DFT results

| compound | case | functional | remark | result |
|---|---|---|---|---|
| amorphous In-Ga oxide (In:Ga = 1:1) | O atom (neighbours In at 2.22 Å (which has 5 O), In at 2.24 Å (5 O), Ga at 2.24 Å (5 O), In at 2.30 Å (5 O); 2.42 Å from the defect) at an O vacancy (charge +2; the missing O was bonded to 2 In and 1 Ga; nearest metals In at 1.9 Å, In at 2.3 Å, Ga at 2.6 Å, Ga at 3.1 Å and In at 3.2 Å), 1 eV broadening, energy scale calibrated to ZnO's measured peak | r2SCAN with a full core hole | not checked against measurements; a learned potential made the glass | σ_peak (O K-edge absorption, 1st of 2 peaks) 1.27 Mb; maximum cross-section σ_max of O K-edge absorption peak 2 of 2 0.90 Mb |
| β-Si₃N₄(0001) slab capped with 6.0 NH₂/nm² and 6.0 NH/nm² | etch step (*N)2(*NH)Ti(NH2) + HF(g) → (*N)2(*NH)TiF + NH3(g) (HF replacing NH2; Ti in place of the reacting Si atom), simulation cell of 1.50 nm² | HSE06-D3(BJ)//r2SCAN+rVV10 | not checked against measurements; a proton is already shared or passed in the adsorbed state | binding energy of the reactant to the surface (negative if bound) -1.01 eV |